Calculated properties

Mg5ZnS2Te4 (space group #8) / PBEsol / hole effective mass (harmonic mean over directions) 0.414 m₀